1. monoclinic manganese(II) metaphosphate (MnP₂O₆) in C2/c: r2SCAN+U net magnetic moment 0.0 μB/atom